Calculated properties

DFT-LDA predicts that PbAlSiH (P3m1) (on the lattice of BaAlSiH) has a density of states at the Fermi level of 0.178 states/eV per atom and an average v_F of 5.094 10⁵ m/s.